Simulation summary

[r2SCAN+rVV10] K2GeTe3 (#2): enthalpy of formation = -0.74 eV atom⁻¹
[r2SCAN meta-GGA] Li3RhNp2Se6 (C2/m): average electron effective mass = 0.77 m₀
[r2SCAN+rVV10] RbNaSe (#129): C11 = 42.8 GPa, C12 = 7.8 GPa, C13 = 17.6 GPa, C33 = 34.5 GPa, C44 = 9.3 GPa, C66 = 15.6 GPa
[r2SCAN meta-GGA] Ca3Cu3Si (C2/m): average QTAIM atomic volume of Ca = 15.6 Å3, average QTAIM atomic volume of Cu = 27.0 Å3, average QTAIM atomic volume of Si = 24.5 Å3
[r2SCAN+rVV10] NbNi2S3 (#11): mean net atomic charge of Ni from Bader analysis = 0.30 e, mean net atomic charge of Nb from Bader analysis = 1.68 e, mean net atomic charge of S from Bader analysis = -0.76 e
[r2SCAN+rVV10 shifted to the HSE06 gap] MgI2 (#166): refractive index for 589 nm light polarised normal to the c axis = 2.12, c-axis refractive index at 589 nm = 2.08
[r2SCAN+rVV10] C4H4N4O8 (#2): formation energy relative to the convex hull = 828 meV/atom, cohesive energy (E_coh) = 4.26 eV atom⁻¹, crystal density = 1.95 g/cm^3
[r2SCAN meta-GGA] La2GaGe6 (C2/m): average QTAIM atomic volume of La = 22.7 Å3, average QTAIM atomic volume of Ga = 17.1 Å3, average QTAIM atomic volume of Ge = 22.8 Å3